DFT results

r²SCAN+rVV10 gives silicon on the arsenic site (site 1 of 6) in In2Ga5PAs6 (space group Cm) (site fraction 1/18) a calculated maximum bandgap in the neighbourhood of the Fermi energy of 0.486 eV and a calculated E_LUMO − E_HOMO of 0.000 eV.
HSE06 hybrid DFT gives AgAsO3 (space group R-3) a calculated maximum bandgap in the neighbourhood of the Fermi energy of 2.204 eV and a calculated E_LUMO − E_HOMO of 2.204 eV.
DFT-LDA gives palladium on the hafnium site in scheelite HfGeO4 (site fraction 1/8) a calculated maximum bandgap in the neighbourhood of the Fermi energy of 2.369 eV and a calculated E_LUMO − E_HOMO of 1.083 eV.
LC-ωPBE predicts that neutral antisite zirconium on the titanium sublattice in ZrTiGe2Te2 (space group P4mm) (24-atom host supercell) (remark: doubtful) has a calculated maximum bandgap in the neighbourhood of the Fermi energy of 3.286 eV and a calculated E_LUMO − E_HOMO of 3.286 eV.